Computed values

r2SCAN+rVV10 run on RhZrSbSe5 (P2/m) finished: enthalpy of formation = -0.71 eV per atom
r2SCAN+DMFT at 600 K with a fixed double counting run on FePd2Cd (P4/mmm), double counting: fixed, bands: r2scan, kelvin: 600 finished: spectral weight on magnetic ions normalised to the total at the poorer edge of the DMFT energy gap, assigned 0 if there is no gap or a broad band sets it = 0.00 %, average long-lived magnetic moment of the Fe atoms from DMFT = 2.86 μB
r2SCAN run on RbSc(CO3)2 (10-1) (C2/c) finished: ionization potential = 6.58 eV
HSE06 run on Hf3O4H4 (Pmmn) finished: theoretical direct band gap = 3.35 eV
PBEsol+DMFT at 600 K with a fixed double counting, paramagnetic run on Er2Fe14Co3 (R-3m), double counting: fixed, kelvin: 600 (remark: 4f levels left out; 4f moments left out) finished: paramagnetic DMFT band gap = 0.0 eV, m*/m_band (DMFT) = 3.31, linear specific-heat coefficient γ (DMFT, per f.u.) = 429.9 mJ/(mol K²), largest dynamically screened local magnetic moment along a single axis in the paramagnetic phase (DMFT) = 1.98 μB, largest DMFT instantaneous on-site magnetic moment (z component) = 2.48 μB
r2SCAN run on CsHgTeO3 (R-3m) finished: ρ_calc = 5.71 g/cc, energy relative to the most stable decomposition products = 1 meV/atom, E_coh = 3.17 eV per atom
HSE06 run on Bi2MnO4 (P2_1/c) finished: theoretical band gap = 2.46 eV
r2SCAN run on TaW2N5 (Pbca) finished: enthalpy of formation = -0.75 eV per atom
r2SCAN+U run on Mn2MoO6 (C2/c) finished: maximum atomic magnetic moment μ_max = 4.16 μB, Js = 0.85 T, energy gain of the FM state over the most stable alternative spin configuration = 5 meV per magnetic atom
r2SCAN run on Sc2NiZn16 (R3m) finished: enthalpy of formation = -0.21 eV per atom
PBEsol run on Sc3HfIrPt3BiSb3 (01-11) (R3m) (remark: may be polar) finished: E_surf = 1.58 J/m^2
r2SCAN run on LaMgTiN3 (Cmcm) finished: ρ_calc = 5.48 g/cc, energy relative to the most stable decomposition products = 364 meV/atom, E_coh = 5.30 eV per atom